## LaZnAl (space group No. 46)
rev-vdW-DF2 results
remark: doubtful: it includes the strain energy of another functional's geometry
formation energy: -0.5 eV per atom